Computed values

Task: estimate the r²SCAN result for B-site Al in B1 Fe2 Rh6 (#225) (1-in-4 replacement).
Answer: substitution energy E_sub 3.55 eV

Task: estimate the GGA-PBEsol result for Ga-site Al in Ga1 La1 Pd2 (#166) (1-in-8 replacement).
Answer: substitution energy E_sub -0.15 eV

Q: What does r²SCAN+D3(BJ)-ATM give for Na substituting for Mg (site 2 of 2) in Mg3ZnO4 (C2/c) (1 in 12) (remark: doubtful: it includes the strain energy of another functional's geometry)?
A: The substitution energy E_sub is 4.34 eV.

Task: estimate the r²SCAN+rVV10 result for Zn-site Sn (4-fold site) in Mo3 O8 Zn2 (#186) (1-in-4 replacement) (remark: doubtful: this method may have relaxed the cell to another structure than the given one).
Answer: substitution energy E_sub 2.47 eV

Q: What does r²SCAN give for Mo-site Nb in A15 Mo3Ge (#223) (1-in-24 replacement)?
A: The substitution energy E_sub is -0.57 eV.

Q: What does r²SCAN give for Ti-site Al in L12 TiRh3 (1-in-8 replacement)?
A: The substitution energy E_sub is 0.65 eV.

Q: What does HSE give for Mg substituting for Hg in HgTe (P3221) (1 in 12) (remark: doubtful: it includes the strain energy of another functional's geometry)?
A: The substitution energy E_sub is -1.33 eV.

Task: estimate the HSE result for S substituting for O (3-fold site) in MgNi4O8 (R-3m) (1 in 16) (remark: not the ground state; doubtful: it includes the strain energy of another functional's geometry).
Answer: substitution energy E_sub 1.02 eV

Q: What does MACE-MPA-0+D3(BJ) (machine-learned potential) give for Sb substituting for Se (3-fold site) in Ga2Se3 (I41md) (1 in 24)?
A: The substitution energy E_sub is 1.68 eV.

Q: What does AM05 give for N-site As (site 8 of 8) in Ga1 In1 N2 (#8) (1-in-16 replacement) (remark: doubtful: it includes the strain energy of another functional's geometry)?
A: The substitution energy E_sub is 1.96 eV.

Q: What does r²SCAN give for Mg-site Ga (site 2 of 2) in As4 Mg2 Si1 Sn1 (#82) (1-in-10 replacement)?
A: The substitution energy E_sub is 1.79 eV.

Q: What does SCAN+rVV10 give for Ga-site Ge in Ga2 Hf6 Ru1 (#189) (1-in-6 replacement) (remark: doubtful: it includes the strain energy of another functional's geometry)?
A: The substitution energy E_sub is -0.61 eV.

Task: estimate the r²SCAN+rVV10 result for Cu-site Pd in Cu1 Mo4 Nb1 Pt2 (#115) (1-in-4 replacement) (remark: doubtful: it includes the strain energy of another functional's geometry).
Answer: substitution energy E_sub -0.39 eV

Task: estimate the PET-MAD-S 1.6 (machine-learned potential) result for Tl-site Sn in Ag1 Fr2 I6 Tl1 (#225) (1-in-4 replacement).
Answer: substitution energy E_sub -0.14 eV

Q: What does HSE give for In-site Mg (site 1 of 2) in In3 Sc12 Ti1 (#123) (1-in-6 replacement) (remark: doubtful: it includes the strain energy of another functional's geometry)?
A: The substitution energy E_sub is 1.34 eV.

Q: What does r²SCAN+rVV10 give for Ni substituting for Zr in ZrS3 (P21/m) (1 in 8)?
A: The substitution energy E_sub is 6.17 eV.

Q: What does GGA-PBEsol give for Ni-site Zn in half-Heusler UNiSn (1-in-8 replacement)?
A: The substitution energy E_sub is 1.18 eV.

Task: estimate the r²SCAN result for Mn-site Fe in Mn1 Mo1 V2 (#225) (1-in-8 replacement).
Answer: substitution energy E_sub 0.17 eV

Task: estimate the mBEEF result for Ta substituting for Sn in δ-AuSn (P63/mmc) (1 in 16) (remark: doubtful).
Answer: substitution energy E_sub 2.45 eV

Task: estimate the HSE result for O-site S in C2 Fe1 Li1 O6 (#148) (1-in-24 replacement) (remark: not the ground state; doubtful: it includes the strain energy of another functional's geometry).
Answer: substitution energy E_sub 3.71 eV

Task: estimate the vdW-DF-cx result for Pd-site Cd in In1 Pd3 (#221) (1-in-24 replacement) (remark: doubtful: it includes the strain energy of another functional's geometry).
Answer: substitution energy E_sub -0.51 eV

Task: estimate the r²SCAN result for W-site Re in O4 Sr1 W1 (#15) (1-in-4 replacement).
Answer: substitution energy E_sub 3.16 eV

Q: What does GGA-PBEsol give for Nb-site vanadium (next to 13 Nb and 1 Pd) in Nb2 Pd1 (#129) (1-in-16 replacement)?
A: The substitution energy E_sub is 0.25 eV.

Q: What does r²SCAN+SOC give for Al-site Ge (8-fold site) in Al3 Hf1 Ni4 (#166) (1-in-12 replacement) (remark: doubtful: it includes the strain energy of another functional's geometry)?
A: The substitution energy E_sub is 1.27 eV.

Task: estimate the GGA-PBEsol result for Al-site Sn (next to 3 Al, 1 Hf and 12 Mn) in Al3 Hf1 Mn8 (#156) (1-in-9 replacement).
Answer: substitution energy E_sub 1.01 eV

Q: What does LDA give for Bi-site Sn (site 3 of 4) in Bi4 Mg1 O8 (#1) (1-in-8 replacement) (remark: doubtful: it includes the strain energy of another functional's geometry)?
A: The substitution energy E_sub is -2.15 eV.

Q: What does r²SCAN+D3(BJ)-ATM give for Ag-site Ca in Ag2 Cd1 S2 Se2 Si1 (#5) (1-in-8 replacement)?
A: The substitution energy E_sub is -2.16 eV.

Task: estimate the r²SCAN+rVV10 result for Mo-site Ti (site 1 of 2) in α-NiMoO4 (1-in-4 replacement).
Answer: substitution energy E_sub -0.14 eV

Q: What does r²SCAN give for Fe-site Au in Fe4 W1 Zn1 (#216) (1-in-16 replacement)?
A: The substitution energy E_sub is 1.34 eV.

Q: What does r²SCAN give for Si substituting for C (next to 4 Mo and 2 W) in WMoC2 (Imm2) (1 in 16)?
A: The substitution energy E_sub is 3.07 eV.

Task: estimate the SCAN result for Br substituting for B in AlB2-type ZrB2 (P6/mmm) (1 in 16) (remark: doubtful: it includes the strain energy of another functional's geometry).
Answer: substitution energy E_sub 8.57 eV

Task: estimate the HSE result for In substituting for Pd in a sheet of PdGeS3 (1 in 4) (remark: doubtful: it includes the strain energy of another functional's geometry).
Answer: substitution energy E_sub 0.71 eV